DFT (PBEsol) run on Mg4Ca2Te3S3 (No. 12) finished: average high-frequency dielectric constant = 6.741, isotropically averaged refractive index n(λ → ∞) = 2.596
r2SCAN meta-GGA run on Sr4SbBiO (I4mm) (remark: doubtful: two programs disagree under PBEsol) finished: average high-frequency dielectric constant = 7.593, isotropically averaged refractive index n(λ → ∞) = 2.756
HLE16 run on CaHe2TiF6 (No. 225) finished: average high-frequency dielectric constant = 1.998, isotropically averaged refractive index n(λ → ∞) = 1.413, signed birefringence (n_ε − n_ω) = 0.000
DFT (PBEsol) run on SnCuLa3Se7 (No. 173) (remark: doubtful) finished: average high-frequency dielectric constant = 9.787, isotropically averaged refractive index n(λ → ∞) = 3.128
DFT (PBEsol) run on VTlBa2O6 (No. 225) finished: average high-frequency dielectric constant = 7.011, isotropically averaged refractive index n(λ → ∞) = 2.648, signed birefringence (n_ε − n_ω) = 0.000
r2SCAN meta-GGA run on tetragonal SrTiO3 (I4/mcm) finished: average high-frequency dielectric constant = 5.645, isotropically averaged refractive index n(λ → ∞) = 2.376, signed birefringence (n_ε − n_ω) = 0.003 [lab value: SrTiO3 (Pm-3m): electronic permittivity 6.1 (from refractive index squared); SrTiO3 (cubic, Pm-3m): refractive index 2.41 (298 K); SrTiO3 (phase not stated): size of the birefringence 0.001 (single crystal, 99% 18O-substituted, ferroelectric, approximate low-temperature maximum, zero field, rotating analyzer)]
SG4 run on SnTiMg2O6 (No. 146) finished: average high-frequency dielectric constant = 4.365, isotropically averaged refractive index n(λ → ∞) = 2.089, signed birefringence (n_ε − n_ω) = -0.208
SG4 run on rhombohedral TaBiBa2O6 finished: average high-frequency dielectric constant = 5.663, isotropically averaged refractive index n(λ → ∞) = 2.380, signed birefringence (n_ε − n_ω) = -0.023